First-principles data

Al(CH3)3* on F-precovered Mo(110), 10.7 F nm⁻², slab area 1.12 × 10⁻¹⁴ cm² per cell | rev-vdW-DF2 (remark: the layer rearranges into a higher form than its reference, and a lower one may exist; the layer has a lower arrangement that the search missed) | shortest bond from adsorbate Al to surface Mo 2.74 Å | shortest bond from adsorbate C to surface Mo 2.43 Å | longest Al-C bond length within the adsorbate 2.12 Å